With DFT-LDA, we obtain for the (100) surface of Cs2Rb2OAt2 (space group I4/mmm) (11.3 Å film) an electron affinity of 2.4 eV.
With HSE06+D3, we obtain for a nanosheet of ZrTeS4 (space group No. 12) (3 layers) an ionization potential of 6.2 eV.
Calculations on a neutral P-on-S antisite in a sheet of Ag2CdP2S6 (33-atom cell) with HSE06 hybrid DFT (remark: doubtful) yield an ionization potential of 6.2 eV.
Calculations on the (110) face of Ga2SnTe (space group No. 122) (8.7 Å film) with DFT (PBEsol) yield an ionization potential of 4.4 eV.
Calculations on the (100) face of B2NP (space group No. 31) (7.2 Å film) with DFT (PBEsol) yield a calculated smallest direct gap of 1.897 eV.
Calculations on V3B3C (space group No. 63) with DFT (PBEsol) (remark: without LO-TO splitting) yield a highest zone-center phonon frequency of 970 cm⁻¹.
Calculations on TaAu5 (space group Amm2) with DFT-LDA yield a density of states within about 0.4 eV of the Fermi level of 0.505 states/eV per atom.
With r2SCAN meta-GGA, we obtain for a nanosheet of In2SeS a mean distance to the nearest neighbour of 2.561 Å, a height between the outermost atoms of 5.419 Å, a lattice constant a of 3.958 Å, a lattice constant b of 6.848 Å, a mean distance from Se to its 3 nearest neighbours of 2.642 Å and a mean distance from S to its 3 nearest neighbours of 2.537 Å.
With HSE06 hybrid DFT, we obtain for the (010) face of Cu2CdIn2Se5 (space group No. 8) (8.3 Å film) an ionization potential of 5.6 eV.
Calculations on TiMo2Al8 (space group No. 8) with rev-vdW-DF2 yield a density of states within about 0.4 eV of the Fermi level of 0.446 states/eV per atom.
With HISS, we obtain for the (001) face of La2NiS (space group No. 63) (8.2 Å film) a density of states within about 0.2 eV of the Fermi level of 0.414 states/eV per atom.
With DFT (PBEsol), we obtain for the (11-20) face of SnSi3CGe3 (space group No. 160) (5.7 Å film) a calculated band gap of 0.0 eV.
With PET-MAD-S 1.6 (machine-learned potential), we obtain for TaCu (space group No. 129) a formation energy of 0.1 eV per atom.
With r²SCAN+SOC, we obtain for Sb_Ge in Hf2Ge (space group No. 140) (1 in 8) (remark: doubtful: it includes the strain energy of another functional's geometry) a substitution energy of 0.8 eV.
Calculations on Cd3HgZn6S10 (space group No. 6) with SevenNet-l3i5 (machine-learned potential) yield a volume of 23 Å³ per atom.
Calculations on the (010) face of Li2NbO3 (space group No. 12) (4.4 Å film) with SevenNet-0 (machine-learned potential) yield a surface energy of 1.6 J/m².
With HSE12s, we obtain for Nb_W (next to 6 Se) in W3MoS2Se6 (space group No. 8) (1 in 6) a calculated widest gap near the Fermi level of 0.776 eV and a calculated gap between filled and empty levels of 0.000 eV.
Calculations on a neutral Se vacancy (site 7 of 7) in Ta2W2SSe7 (space group Pm) (24-atom cell) with BEEF-vdW yield a density of states within about 0.4 eV of the Fermi level of 0.473 states/eV per atom.
With MACE-MPA-0 (machine-learned potential), we obtain for Ag3Cu2 (space group No. 139) (remark: without LO-TO splitting) a highest zone-center phonon frequency of 190 cm⁻¹.
Calculations on Rb3K3Cd6As4P2 (space group No. 12) with HSE06 hybrid DFT yield an energy of mixing from RbKCd2P2 and RbKCd2As2 in the P-3m1 structure of 0.052 meV/atom.
Calculations on BaSr2FeO5 (space group No. 71) with SevenNet-l3i5 (machine-learned potential) yield a lowest optical phonon at the zone centre (negative if imaginary) of 63.73 cm⁻¹.
Calculations on the (100) face of Cd3Hg2S3Se2 (space group No. 5) (9.4 Å film) with HSE06 hybrid DFT yield a mean distance to the nearest neighbour of 2.431 Å, a distance between the film's outermost nuclei of 9.093 Å and a shortest distance between two atoms of 2.296 Å.
With DFT (PBEsol), we obtain for Ba2Mn2As2N (space group No. 12) a volume of 20 Å³ per atom.
With HSE06 hybrid DFT, we obtain for the (11-20) face of Gd2CCl (space group No. 166) (5.5 Å film) (remark: doubtful: it includes the strain energy of another functional's geometry) a surface energy of 1.2 J/m².
Calculations on LaB2C6 (space group No. 191) with r2SCAN meta-GGA yield a density of states within about 0.4 eV of the Fermi level of 0.198 states/eV per atom.
Calculations on Zn_Rh^0 in ScRhZn4 (space group No. 216) (24-atom cell, from the pure elements) with DFT (PBEsol) yield a formation energy of 2.8 eV.
With SOGGA, we obtain for SnGe (space group No. 4) (remark: doubtful: it includes the strain energy of another functional's geometry) a formation energy of 0.1 eV per atom.
With r²SCAN+rVV10, we obtain for the (110) surface of V3Ru2 (space group P4/mmm) (4.2 Å film) a work function of 4.8 eV.
With HSE06 hybrid DFT, we obtain for ScNiAl (space group No. 157) a density of states within about 0.4 eV of the Fermi level of 0.545 states/eV per atom.
Calculations on the (11-20) face of La2FePdO6 (space group No. 148) (8.5 Å film) with r²SCAN+rVV10 (remark: not the ground state) yield a net magnetic moment of 0.4 μB per atom.
With HSE06 hybrid DFT, we obtain for the (101) face of HfSb2 (space group No. 140) (11.3 Å film) a work function of 4.4 eV.
Calculations on Br_Mn^0 in RbMnCl2Br (space group No. 140) (40-atom cell) with HSE06 hybrid DFT yield a calculated widest gap near the Fermi level of 1.762 eV, a net spin moment of the cell of 2 μB and a largest spin moment on one atom of 4.626 μB.